First-principles data

Crystal & System & Method & Remark & Result \\
\hline
a free-standing (101) film of 6 cation layers cut from rutile (P42/mnm) GeO2 & 2×1 cell, with 2 NH3 taken up on each face per 46 Å² cell & one-shot HSE06 on r²SCAN+rVV10 orbitals and geometries & not checked against measurements; sensitive to the arrangement of H; the k-mesh can miss a band edge & ionisation energy I (mean of top and bottom faces) 6.72 eV; Eea averaged over the two sides 3.04 eV; calculated bandgap energy (counting any surface states) 3.69 eV \\
a free-standing (011) film of 8 cation layers cut from polar orthorhombic (Pca21) Hf0.5Zr0.5O2 & polar axis c, Hf and Zr in alternate planes, with 3 H2O taken up on each face and 1 × (H⁺ taken off on the positive face and H⁺ added on the negative face) per 37 Å² cell & r²SCAN+rVV10 & not checked against measurements; some molecules are loosely bound and turn easily; sensitive to the arrangement of H; the k-mesh can miss a band edge & VBM depth below the vacuum level of the negative polar face 6.69 eV; E_vac − E_CBM at the positive polar face 1.39 eV; electron affinity (negative polarization face) 2.03 eV \\